* Mg₄Au₃Cu [No. 166], (11-20) facet, 4.6 Å thick film: PBEsol surface energy 0.97 J/m²
* D024 TiPt3 [P63/mmc], (0001) surface, 15.7 Å film: r2SCAN+D3(BJ)-ATM+SOC surface energy 2.23 J/m²
* FeCr₂S₄ [No. 12], (001) facet, 15.3 Å thick film: PBEsol (remark: doubtful) surface energy 2.09 J/m²
* CaPdGe [No. 14], (010) facet, 8.6 Å thick film: LDA (remark: doubtful: it includes the strain energy of another functional's geometry) surface energy 1.31 J/m²
* AgAlSe₂ [No. 156], (11-20) facet, 7.4 Å thick film: SCAN (remark: doubtful: it includes the strain energy of another functional's geometry) surface energy 0.00 J/m²
* Au₃In₃Sb [No. 148], (10-11) facet, 13.2 Å thick film: r2SCAN surface energy 0.51 J/m²
* Ca₂CdSb₂ [No. 62], (110) facet, 7.7 Å thick film: AM05 (remark: doubtful: it includes the strain energy of another functional's geometry) surface energy 0.80 J/m²
* AgTeSe₄ [No. 13], (110) facet, 7.9 Å thick film: HSE06 (remark: doubtful: it includes the strain energy of another functional's geometry) surface energy 0.01 J/m²